First-principles data

Be2BPN4 [I-42m] by r2SCAN meta-GGA -> ΔHf -1.1 eV atom⁻¹
La3Pd4H12 [Im-3m] by r2SCAN meta-GGA -> ΔHf -0.5 eV atom⁻¹
Ca2(SO4)S [Pbcm] by r2SCAN meta-GGA -> ΔHf -2.3 eV atom⁻¹
Li2Mg5In2O9 (lithium magnesium indium oxide) [Cm] by r2SCAN+rVV10 -> ΔHf -2.5 eV atom⁻¹
Sc4Pb3 [I-43d] by r2SCAN meta-GGA -> ΔHf -0.6 eV atom⁻¹
NaHoSe2 (sodium holmium selenide) [R-3m] by r2SCAN+rVV10 -> ΔHf -2.0 eV atom⁻¹
intermetallic Ir3PtSn4 [P2_1/c] by r2SCAN meta-GGA -> ΔHf -0.4 eV atom⁻¹
Rb4Cu8ScGa11O24 [P2/m] by r2SCAN meta-GGA -> ΔHf -1.7 eV atom⁻¹
Li3InO3 (lithium indium oxide) [R-3c] by r2SCAN+rVV10 -> ΔHf -1.9 eV atom⁻¹
Cu2BeTiTe4 [P-42m] by HSE06 hybrid DFT -> ΔHf -0.5 eV atom⁻¹
intermetallic TiPd12 [Im-3] by r2SCAN meta-GGA -> ΔHf -0.1 eV atom⁻¹
SnS2 [Fd-3m] by r2SCAN+rVV10 -> ΔHf -0.5 eV atom⁻¹ [measured: SnS2 (P-3m1): formation enthalpy = -153.6 kJ/mol (298 K)]